Computed values

1. indium monobismuthide(010) slab [Pmmn], 8.5 Å thick layer: HISS+SOC calculated bandgap energy 0.0 eV
2. Cd4ZnSSe4 [R3m], neutral Cd vacancy (site 4 of 4), 30-atom cell: DFT-PBEsol (remark: doubtful: the moment doesn't fit the electron count, so bands are partly filled on this k-mesh) total magnetization of the cell 0.817 μB, maximum local spin moment 0.211 μB
3. benitoite-type BaSi₄O₉, Zn_Si center (6-fold site), substitution level 1/8: DFT-HSE06 calculated maximum bandgap in the neighbourhood of the Fermi energy 5.286 eV, calculated energy gap between occupied and unoccupied states 0.627 eV, total magnetization of the cell 2 μB, maximum local spin moment 0.230 μB
4. Co2FeSi [Fm-3m], W substituting for Fe, 1 in 8: DFT-PBEsol density of states within about 0.4 eV of the Fermi energy 1.123 states/eV per atom, total magnetization of the cell 39.63 μB, maximum local spin moment 2.713 μB
5. NiF3, (11-20) film, about 10 Å thick, with Cl for the outermost F: WC valence band maximum below the vacuum level 5.8 eV
6. yttrium(II) oxide(112̄0) slab [R3̄m], 10.7 Å thick layer: DFT-r2SCAN E_vac − EF 2.7 eV
7. osmium(IV) chloride [Cmmm], Sb_Os center, substitution level 1/6: r²SCAN+rVV10 maximum local spin moment 1.267 μB
8. Y₄TeSe₂ [R3̄m], P_Se center, dopant: P, 25%: r²SCAN+D3(BJ)-ATM density of states within about 0.4 eV of the Fermi energy 0.580 states/eV per atom